Simulation summary

r²SCAN-D4//ωB97X-D3(BJ) (ωB97X-V for some structures) gives the gas-phase reaction Ru(cymene) + Si(OH)4 → RuH(OSi(OH)3)(cymene) (second reactant: a molecular model of a silanol, in a model with no Si-H; surface modeled: silica; cymene: p-cymene) (remark: not checked against measurements) an enthalpy of reaction at 298 K of -210.3 kJ mol⁻¹.

DFT (r2SCAN) predicts that a vacancy of O next to a vacancy of Si in alpha-quartz SiO2 (P3221) (charge -2) (remark: such values missed their lab check) has an initial-state O 1s core-level shift (CLS, binding-energy scale) from pristine bulk for one atom in the shell 3.3 Å from the defect center, higher in value of the shell's 2 site classes of -0.96 eV, an initial-state chemical shift of the oxygen 1s binding energy for one atom 3.5 Å from the centre of the defect, referenced to the perfect lattice of -4.85 eV, an initial-state chemical shift of the oxygen 1s binding energy for one atom 3.9 Å from the centre of the defect, referenced to the perfect lattice of -2.37 eV, an initial-state chemical shift of the oxygen 1s binding energy for one atom 4.7 Å from the centre of the defect, referenced to the perfect lattice of -2.10 eV, an initial-state chemical shift of the oxygen 1s binding energy for one atom 4.8 Å from the centre of the defect, referenced to the perfect lattice of -1.97 eV and an initial-state chemical shift of the oxygen 1s binding energy for one atom 5.6 Å from the centre of the defect, referenced to the perfect lattice of -2.11 eV.

RPBE ΔSCF on r²SCAN+rVV10 geometries gives a surface Ni atom (bonded to 6 Al and 4 Ni, and to I of the adsorbate; 0.1 Å below the adsorbate-free surface's top heavy atom; one of 2 alike) beside intact adsorbed TiI4 on bare NiAl(110) (coverage 1.08 per nm²) (remark: its lab check passed, but had no case like this; at best metastable, as a reacted form is lower) a Ni 2p3/2 core-level binding energy relative to EF (calibrated against one experimental peak) of 852.53 eV and a nickel 2p3/2 core-electron binding energy shift (ΔCEBE) from the same level in the substrate of -0.34 eV.

r²SCAN+rVV10 with HSE06 band edges gives In_Mo in 2H-molybdenum(IV) sulfide (remark: a lower state may be missing; this method missed its lab check on levels) a no-phonon line energy for electron trapping by the defect in charge state 0 of 0.96 eV, a reorganisation energy λ for electron capture by a centre of charge 0 of 0.05 eV and a PL FWHM (300 K, electron capture, initial charge 0) of 0.12 eV.